Simulation summary

compound & symmetry & system & expt. & functional & result \\
\hline
Pb2Si3C3Sn2 & R3m & under 8 GPa pressure & - & DFT-LDA & average DOS within approximately ±0.2 eV of the Fermi level 0.275 states/eV per atom \\
β-AuSe & C2/m & started as C2/m (form 1) & - & DFT (PBE) & average DOS within approximately ±0.2 eV of the Fermi level 0.186 states/eV per atom \\
tin selenide & Pm-3m & - & - & WC & average DOS within approximately ±0.2 eV of the Fermi level 0.507 states/eV per atom; avg. Fermi velocity v_F 7.623 10⁵ m/s \\
Ba2FeMoSe6 & I4/m & - & - & r²SCAN+rVV10 & average DOS within approximately ±0.2 eV of the Fermi level 0.794 states/eV per atom; spin polarization around the Fermi energy 2.79 %; largest atomic spin magnetic moment 3.157 μ_B \\
Pb2NiSe2Te & P3m1 & - & - & DFT (PBEsol) & average DOS within approximately ±0.2 eV of the Fermi level 0.529 states/eV per atom \\
WRu & P4/mmm & - & - & LDA (VWN) & average DOS within approximately ±0.2 eV of the Fermi level 0.991 states/eV per atom; avg. Fermi velocity v_F 6.021 10⁵ m/s \\
gamma-nickel & - & - & shear modulus 76 GPa (typical value), Young's modulus 207 GPa, C11 246.5 GPa (fcc) & r2SCAN meta-GGA & average DOS within approximately ±0.2 eV of the Fermi level 1.237 states/eV per atom; avg. Fermi velocity v_F 3.529 10⁵ m/s; spin polarization around the Fermi energy -77.08 %; Hill shear modulus 109.3 GPa; Hill Young's modulus E_H 281.3 GPa; C11 312.9 GPa \\
dibarium nitride & R-3m & under 0.5 GPa pressure & - & DFT (PBE) & average DOS within approximately ±0.2 eV of the Fermi level 0.627 states/eV per atom; avg. Fermi velocity v_F 2.782 10⁵ m/s; direction-averaged Drude plasma frequency 2.114 eV; ħω_p,ab 2.506 eV; Drude ħω_p (c-axis component) 0.919 eV; directionally averaged resistivity–mean free path product 32.96 10⁻¹⁶ Ω m² \\
WVS2Se2 & P3m1 & at 1.5 GPa & - & PBE+D3(BJ) & average DOS within approximately ±0.2 eV of the Fermi level 0.262 states/eV per atom; spin polarization around the Fermi energy -41.04 %; largest atomic spin magnetic moment 0.710 μ_B \\
BaGe2P2 & I4/mmm & - & - & PW91 & average DOS within approximately ±0.2 eV of the Fermi level 0.387 states/eV per atom \\
HfTi2NbN4 & P2/m & - & - & r2SCAN meta-GGA & average DOS within approximately ±0.2 eV of the Fermi level 0.422 states/eV per atom \\
SbNiS3 & C2/m & under 4.5 GPa pressure & - & r²SCAN+rVV10 & average DOS within approximately ±0.2 eV of the Fermi level 0.398 states/eV per atom \\
HfZrAl & Ima2 & - & - & DFT-LDA & average DOS within approximately ±0.2 eV of the Fermi level 1.040 states/eV per atom \\
CrWN2 & Pmm2 & -2% uniaxial strain along [010] & - & DFT (PBEsol) & average DOS within approximately ±0.2 eV of the Fermi level 0.603 states/eV per atom; avg. Fermi velocity v_F 3.422 10⁵ m/s; strain energy per atom 7.739 meV per atom; σ_uniaxial (tensile > 0) -13.79 GPa \\
VSnTe4 & P2/m & - & - & LDA (VWN) & average DOS within approximately ±0.2 eV of the Fermi level 0.645 states/eV per atom; largest atomic spin magnetic moment 0.000 μ_B \\
VSnSe2S2 & P3m1 & -4.5% uniaxial strain along [1-100], other dimensions held & - & PBE+D3(BJ) & average DOS within approximately ±0.2 eV of the Fermi level 0.303 states/eV per atom; spin polarization around the Fermi energy 64.85 %; largest atomic spin magnetic moment 1.142 μ_B; strain energy per atom 16.91 meV per atom; σ_uniaxial (tensile > 0) -5.821 GPa \\